Calculated properties

[DFT-PBEsol] rhombohedral ordered GaP₀.₂₅As₀.₇₅ (R3m), neutral P vacancy, 32-atom cell: average outward breathing displacement of the defect's nearest neighbours = -0.108 Å, maximum host-atom displacement = 0.515 Å
[DFT-PBE] cubic PdTe₂ (Pa3̄), neutral Pd vacancy, 24-atom cell: average outward breathing displacement of the defect's nearest neighbours = -0.012 Å, maximum host-atom displacement = 0.073 Å
[DFT-PBEsol] monoclinic Ge₇Si₅ (Cm), neutral Si vacancy (site 4 of 5), 36-atom cell: average outward breathing displacement of the defect's nearest neighbours = -0.547 Å, maximum host-atom displacement = 2.036 Å
[DFT-PBEsol] hexagonal ZrWCS (P6̄m2), neutral S vacancy (next to 6 W), 32-atom cell: average outward breathing displacement of the defect's nearest neighbours = 0.011 Å, maximum host-atom displacement = 0.094 Å
[DFT-PBEsol] rhombohedral Li₄CaMgSi₂ (R3m), neutral Ca antisite on the Li site (next to 3 Li and 3 Si), 32-atom cell: average outward breathing displacement of the defect's nearest neighbours = 0.186 Å, maximum host-atom displacement = 0.272 Å
[DFT-PBE] rhombohedral BaTiO3 (R3m), neutral Ti vacancy, under -1.6% of biaxial strain in the (0001) plane, 35-atom cell: average outward breathing displacement of the defect's nearest neighbours = 0.306 Å, maximum host-atom displacement = 0.325 Å
[DFT-PBEsol] orthorhombic CoNi₂Si₆ (Immm), neutral Ni vacancy, 36-atom cell: average outward breathing displacement of the defect's nearest neighbours = -0.110 Å, maximum host-atom displacement = 0.126 Å
[DFT-PBEsol] Cd2SeS (P-4m2), neutral S vacancy, 32-atom cell: average outward breathing displacement of the defect's nearest neighbours = -0.270 Å, maximum host-atom displacement = 0.625 Å
[DFT-PBEsol] tetragonal NiCo₂S₄ (I4₁/amd), neutral Ni vacancy, 28-atom cell: average outward breathing displacement of the defect's nearest neighbours = -0.001 Å, maximum host-atom displacement = 0.038 Å
[DFT-PBEsol] Zn2SSe (R3m), neutral S-on-Zn antisite (next to 1 S and 3 Se), 28-atom cell: average outward breathing displacement of the defect's nearest neighbours = 0.107 Å, maximum host-atom displacement = 0.307 Å
[DFT (LDA)] Ge3C (P3m1), neutral C vacancy, 36-atom cell: average outward breathing displacement of the defect's nearest neighbours = -0.246 Å, maximum host-atom displacement = 1.501 Å
[DFT-PBE] Al3InN4 (P-43m), neutral Al-on-In antisite, 32-atom cell: average outward breathing displacement of the defect's nearest neighbours = -0.198 Å, maximum host-atom displacement = 0.198 Å